First-principles data

Q: What does r2SCAN+rVV10 give for a two-dimensional crystal of SnZrS2Se2 (space group P2/m) (2-layer stack)?
A: The E_vac − E_CBM is 6.4 eV.

Task: estimate the DFT (PBEsol) result for SrCaNb2O6 (space group P4mm).
Answer: atomic volume 13 Å^3/atom